Simulation summary

intermetallic Mn₄FeNi₁₅ (space group P4/mmm, no. 123) / r2SCAN / distance between the nearest iron and nickel atoms 2.47 angstrom / d_NN(Ni–Ni) 2.47 angstrom / distance between the nearest manganese and nickel atoms 2.50 angstrom
Li2CaTa2O7 (space group Pnma) / r2SCAN / distance between the nearest tantalum and oxygen atoms 1.86 angstrom / distance between the nearest lithium and oxygen atoms 1.95 angstrom / distance between the nearest calcium and oxygen atoms 2.33 angstrom
Ba₃SrGe₂ (barium strontium germanide) (space group Ibam, no. 72) / r2SCAN / distance between the nearest barium and germanium atoms 3.21 angstrom / distance between the nearest strontium and germanium atoms 3.23 angstrom
intermetallic Zr₂FeAu (space group P4/mmm, no. 123) / r2SCAN / distance between the nearest zirconium and iron atoms 2.79 angstrom / distance between the nearest zirconium and gold atoms 2.97 angstrom
Ba2Ag5Zn3 (space group P-4m2) / r2SCAN / distance between the nearest silver and zinc atoms 2.62 angstrom / d_NN(Zn–Zn) 2.62 angstrom / d_NN(Ag–Ag) 2.81 angstrom / distance between the nearest barium and silver atoms 3.53 angstrom
C₇H₁₂O₆ (space group P2₁, no. 4) / r2SCAN+rVV10 / distance between the nearest hydrogen and oxygen atoms 0.98 angstrom / distance between the nearest carbon and hydrogen atoms 1.09 angstrom / distance between the nearest carbon and oxygen atoms 1.22 angstrom
Cs3Sc(AsO4)2 (space group P-3m1) / r2SCAN / distance between the nearest arsenic and oxygen atoms 1.67 angstrom / distance between the nearest scandium and oxygen atoms 2.11 angstrom / distance between the nearest cesium and oxygen atoms 2.92 angstrom
Hg₃MoSe₂F₆ (space group P1̄, no. 2) / r2SCAN+U / distance between the nearest molybdenum and fluorine atoms 1.94 angstrom / distance between the nearest mercury and selenium atoms 2.50 angstrom